Calculated properties

We ran r²SCAN molecular dynamics on the recoil ejection of MoCl from the surface of Cl/Mo(110) at a coverage of 7.2 atoms/nm² (MoCl with its shared ligands kicked outward normal to the surface, its Mo bonded to 10 surface Mo and 1 surface Cl atoms, its Cl atoms making 2 bonds to surface Mo, Mo 1.90 Å under the uppermost atom, 0.84 nm², 0 K, one run at 10.42 eV recoil) and found that its m(MoCl) within the atomic spheres at t = 148.44 fs is 3.96 μB, its m(MoCl) within the atomic spheres at t = 197.56 fs is 3.93 μB and its m(MoCl) within the atomic spheres at t = 255.61 fs is 4.05 μB. We ran ωB97M-V/SMD//B3LYP-D4 with 12 explicit outer waters on the loss of H⁺ from [Mg(C6H5O7)(H2O)3]⁻ to give [Mg(C6H5O7)(OH)(H2O)2]²⁻ in aqueous solution (ligand, in any protonation state: citrate) (remark: this method missed its lab check; the method's mean absolute error on like measurements is 1.6 log units) and found that its pK_a at 25 °C is 12.9 and its Δ_rG⦵(25 °C) is 73.4 kJ mol⁻¹. We ran DFT (PBEsol) on the band of the O-H stretch of OH bonded to Ga and In (2 modes per cell) at the reacting site before the step O-H* + O-AlCl2* → (O)2AlCl* + HCl (earlier: AlCl3 monomer binds at O-H and loses Cl as HCl) on InGaZnO4 (amorphous, surface OH: 6.9 nm⁻²) (A_cell = 1.2 nm²) (remark: one small patch, and a learned potential made the glass; other bonds also changed, which the equation doesn't show) and found that its average bond length for the stretching mode is 0.977 angstrom. We ran DFT (PBEsol) on Sc diffusion along the coincident-site Rh(111)/Al2O3(0001) heterointerface (Al-terminated α-Al2O3) (3:1 supercell match, relative rotation 30°, with the strain (-2.2% and -2.2%) applied to Al2O3) (remark: the same calculation in r2SCAN missed its lab check; an idealized interface; the cell's two interfaces act on each other across the thin layer) and found that its energy of substitutional Sc relative to the lowest-energy Sc configuration there is 0.00 eV and its ΔE(Sc_Rh–V_Rh) vs. the lowest-energy Sc configuration there is 0.61 eV.